Computed values

YPdAs (space group F-43m) | DFT-PBEsol | cell volume per atom: 21 Å^3/atom
cobalt digermanide (space group I4/mcm) | LAK (remark: doubtful: it includes the strain energy of another functional's geometry) | E_form: 0.3 eV/atom
V4MoAl (space group P4/mmm) | PET-OMat-S (machine-learned potential) | cell volume per atom: 14 Å^3/atom
TaCo3 (space group Fmmm) | EAM (force field) | largest normal-mode wavenumber at the simulation cell's Brillouin-zone center: 294.4 1/cm
Pd5SnSe2 (space group I4/mmm), +1.5% biaxial strain in the (001) plane | r²SCAN+D3(BJ)-ATM | cell volume per atom: 18 Å^3/atom
Mg4SnTe5 (space group Immm) | r²SCAN+SOC (remark: doubtful: it includes the strain energy of another functional's geometry) | E_form: -0.8 eV/atom
half-Heusler CoNbSb (space group F-43m), on the lattice of CoZnSb | DFT-r2SCAN | spin polarisation in the vicinity of the Fermi level: 69.64 % | highest spin magnetic moment among all atomic sites: 0.563 μB
Ni3Co (space group Pm-3m), on the lattice of Ni3Sn | PET-OMat-S (machine-learned potential) (remark: without LO-TO splitting) | top zone-centre optical mode: 166 1/cm
Rb2PBr5 (space group I4mm) | DFT-HSE06 | lattice parameter a: 7.915 Å | unit-cell parameter c: 9.441 Å | calculated density: 3.377 g cm⁻³ | average nearest-neighbor distance: 2.764 Å
KMg2Cd2Bi3 (space group R-3m) | DFT-HSE06 | E_form: -0.3 eV/atom
Fe3GaZn2 (space group P6/mmm) | MACE-MPA-0 (machine-learned potential) (remark: not the ground state) | second-order elastic constant C44: 42.67 GPa | largest normal-mode wavenumber at the simulation cell's Brillouin-zone center: 268.5 1/cm | νH: 0.307
W2RuPt3Ni2 (space group Fmmm) | r²SCAN-L (remark: doubtful: it includes the strain energy of another functional's geometry) | E_form: 0.0 eV/atom
K3Lu3Se2S4 (space group C2/m) | optB88-vdW (remark: doubtful: it includes the strain energy of another functional's geometry) | E_form: -2.0 eV/atom
Ta2W2MoN5 (space group P3m1), +1.6% uniaxial strain along [0001] | DFT-HSE06 | calculated band-gap energy: 0.0 eV
La3CuSnSe7 (space group P63), -4.5% uniaxial strain along [11-20] | r²SCAN+rVV10 | calculated minimum direct band gap: 1.392 eV
Lu2ZrP3 (space group I4/mmm) | PET-OMat-S (machine-learned potential) | cell volume per atom: 20 Å^3/atom
Zr4GeSi (space group I422) | DFT-r2SCAN | calculated density: 6.535 g cm⁻³ | average nearest-neighbor distance: 2.788 Å | lattice parameter a: 6.648 Å | unit-cell parameter c: 5.353 Å | average distance from the Zr site to its 15 nearest neighbors: 3.232 Å
In4P2AsSb (space group I-4) | AM05 | cell volume per atom: 28 Å^3/atom
Y3C2 (space group P-3m1) | rev-vdW-DF2 | calculated band-gap energy: 0.0 eV
Sb2Al3P5 (space group I-4m2), at 3 GPa | DFT-HSE06 | cell volume per atom: 22 Å^3/atom
ScGa2AlN4 (space group R-3m) | SCAN (remark: doubtful: it includes the strain energy of another functional's geometry) | E_form: -1.0 eV/atom
PbCdSe2 (space group R-3m), -1% uniaxial strain along [0001] | DFT-PBEsol | lowest zone-center optical phonon frequency (negative if imaginary): 63.74 1/cm | lattice thermal conductivity (κxx + κyy + κzz)/3 at 300 K: 1.440 W/mK | lattice thermal conductivity κ⊥ (normal to c) at 300 K: 1.356 W/mK | κph ∥ c at 300 K: 1.609 W/mK | directionally averaged lattice thermal conductivity at 300 K without isotope scattering: 1.445 W/mK
Pb2BO3Br (space group P321) | TPSS | cell volume per atom: 21 Å^3/atom
RbAgPo (space group P4/nmm) | DFT-PBEsol | cell volume per atom: 34 Å^3/atom